First-principles data

optPBE-vdW gives Ge4Ir7Ni (C2/m) a formation energy of -0.06 eV/atom. HSE predicts that AlIn2Mn5 (I4/mmm) (remark: doubtful: it includes the strain energy of another functional's geometry) has a formation energy of 0.39 eV/atom. r²SCAN gives Zr4AgIn3 (P4/mmm) a formation energy of -0.34 eV/atom. r²SCAN predicts that C4In4Si (P6_3mc) has a formation energy of 0.78 eV/atom. r2SCAN+D4+SOC predicts that C2H12Al2N2 (P2_1/c) has a formation energy of -0.17 eV/atom. GGA-PBEsol predicts that Na4Co3IrTe8 (R-3m) has a formation energy of -0.26 eV/atom. GGA-PBEsol predicts that AgNiS2 (P6_3/mmc) has a formation energy of -0.24 eV/atom. r2SCAN+rVV10 gives Re2SSeTe2 (P3m1) a formation energy of 0.00 eV/atom. PET-MAD-S 1.6 (machine-learned potential) predicts that F4H2K3Sc (C2/m) has a formation energy of -2.52 eV/atom. optB88-vdW gives GePd4Pt4Si3 (I4mm) (remark: doubtful: it includes the strain energy of another functional's geometry) a formation energy of -0.50 eV/atom. RPA@r2SCAN predicts that Al3O (P6_322) has a formation energy of -0.66 eV/atom. DFT-LDA gives Co4IrZr (F-43m) a formation energy of -0.28 eV/atom.